Computed values

## anatase-type stannic oxide, +2.4% biaxial strain in the (001) plane
r2SCAN results
remark: without LO-TO splitting
highest-frequency Γ mode without LO–TO splitting: 686 cm^-1
measured: unstrained SnO2 (rutile, P42/mnm): highest zone-centre phonon = 782 cm⁻¹ (single crystal, B2g, Raman active)

## Mg₃Cu₂O₅ in Immm
MACE-MPA-0 (machine-learned potential) results
remark: without LO-TO splitting
highest-frequency Γ mode without LO–TO splitting: 472 cm^-1